Relaxed structures from a DFT study of Al on Zr's site next to Hf on Zr's site in ZrO2 (P21/c)

They can include metastable forms, forms that only their symmetry keeps from distorting, and reference structures, such as a clean host or a free molecule. Many lattices were held, and may come from another functional. Learned potentials proposed many of the starting structures, and made any amorphous part.

A supercell with the defect (1 Al, 1 Hf, 96 O and 46 Zr atoms, net moment 1 μB), relaxed in HSE06:
144
Lattice="-4.2917 -10.4497 -5.2508 4.2917 -10.4497 5.2508 -11.1685 5.2249 5.2802" pbc="T T T"
Zr -3.399 -10.279 -3.769
O -4.944 -9.115 -2.783
O -4.488 -6.562 -2.49
O -4.522 -11.791 -2.422
O -2.578 -4.229 -1.859
O -2.602 -14.78 -1.83
O -2.619 -9.554 -1.843
O -7.766 -9.548 -1.84
Zr -6.065 -10.665 -1.502
Zr -6.068 -5.468 -1.514
Zr -3.805 -13.295 -1.072
Zr -8.969 -8.063 -1.084
Zr -3.799 -8.069 -1.112
O -2.1 -17.394 -0.785
O -7.265 -12.152 -0.775
O -2.104 -12.164 -0.775
O -12.417 -6.919 -0.752
O -7.26 -6.943 -0.771
O -2.115 -6.907 -0.783
O -0.22 -19.827 -0.256
O -5.375 -14.412 -0.106
O -0.216 -14.424 -0.119
O -10.522 -9.178 -0.108
O -5.37 -9.176 -0.129
O -0.233 -9.168 -0.133
O -10.537 -3.958 -0.105
O -0.25 -3.962 -0.122
O -5.372 -3.948 -0.131
O -10.075 -6.499 0.143
O -4.931 -6.483 0.145
O -4.937 -11.722 0.167
O -3.02 -3.482 0.728
O -3.036 -13.973 0.807
O -8.189 -8.749 0.801
O -3.041 -8.735 0.79
O -13.388 -3.523 0.807
O -8.195 -3.514 0.804
Zr -1.348 -18.087 1.095
Zr -6.501 -12.844 1.124
Zr -1.336 -12.833 1.103
Zr -11.647 -7.623 1.125
Zr -6.488 -7.608 1.123
Zr -1.333 -7.612 1.104
Zr -11.672 -2.389 1.116
Zr -6.502 -2.378 1.121
Zr -1.27 -2.398 1.173
Zr -4.246 -15.462 1.539
Zr 0.907 -15.452 1.519
Zr -9.395 -10.233 1.546
Zr -4.247 -10.223 1.537
Zr 0.914 -10.216 1.519
Zr -9.404 -5.004 1.544
Zr -4.219 -4.978 1.526
Zr 0.934 -5.008 1.521
Zr -4.245 0.219 1.532
O -2.533 -16.601 1.849
O -2.535 -11.348 1.845
O -2.531 -6.116 1.844
O -7.7 -0.892 1.849
O -2.524 -0.904 1.802
O -7.693 -11.358 1.864
O -12.821 -6.127 1.876
O -7.692 -6.128 1.858
O -5.807 -14.335 2.516
O -0.657 -14.336 2.516
O -10.957 -9.115 2.528
O -5.807 -9.103 2.515
O -0.641 -9.115 2.506
O -10.966 -3.874 2.52
O -5.798 -3.874 2.503
O -0.632 -3.885 2.523
O -5.808 1.35 2.512
O -5.364 -17.013 2.765
O -10.514 -11.815 2.761
O -5.36 -11.792 2.783
O -0.202 -11.8 2.755
O -10.499 -6.567 2.78
O -5.359 -6.556 2.784
O -0.206 -6.578 2.757
O -10.529 -1.321 2.777
O -5.364 -1.332 2.757
O -8.623 -14.75 3.408
O -3.477 -14.783 3.428
O -8.629 -9.548 3.44
O -3.473 -9.539 3.423
O 1.734 -9.538 3.397
O -8.629 -4.315 3.425
O -3.452 -4.293 3.397
O -8.64 0.926 3.427
Zr -6.927 -15.9 3.746
Zr -1.774 -10.665 3.733
Zr -1.763 -5.46 3.741
Zr -12.08 -5.444 3.749
Zr -6.931 -5.444 3.749
Zr -6.948 -0.198 3.739
Zr -12.066 -10.687 3.751
Zr -6.933 -10.686 3.765
Zr -12.071 -0.21 3.763
Zr 0.423 -13.3 4.138
Zr 0.508 -8.088 4.142
Zr -9.869 -13.337 4.172
Zr -4.678 -13.286 4.17
Zr -9.822 -8.058 4.177
Zr -4.689 -8.063 4.175
Zr -9.835 -2.827 4.165
Zr -4.679 -2.828 4.161
Zr -9.875 2.462 4.199
O 2.307 -11.949 4.409
O -8.142 -12.166 4.495
O -2.96 -12.162 4.477
O -8.124 -6.922 4.5
O -2.981 -6.921 4.481
O -8.126 -1.703 4.48
O -1.085 -9.189 5.131
O -6.249 -3.948 5.138
O -6.243 -9.184 5.153
O -10.947 -11.76 5.407
O -5.8 -11.727 5.406
O -0.61 -11.728 5.373
O -10.941 -6.493 5.407
O -5.799 -6.503 5.445
O -0.637 -6.499 5.388
O -10.941 -1.268 5.403
O -5.797 -1.27 5.393
O -10.807 3.749 5.625
O -3.899 -8.745 6.043
O 1.239 -8.74 6.039
O -9.065 -3.498 6.045
O -3.914 -3.526 6.042
O -9.069 -8.718 6.074
O -9.019 1.659 6.052
Hf -7.356 -2.383 6.349
Zr -7.383 -7.57 6.427
Zr -2.201 -7.613 6.363
Zr -5.117 -10.204 6.805
Zr -5.123 -5.006 6.813
O -8.566 -11.339 7.123
O -8.536 -6.056 7.133
O -3.425 -6.148 7.122
O -8.55 -0.925 7.12
O -6.744 -3.881 7.742
O -6.669 -9.051 7.785
O -6.332 -6.442 8.156
Al -7.801 -5.188 8.702
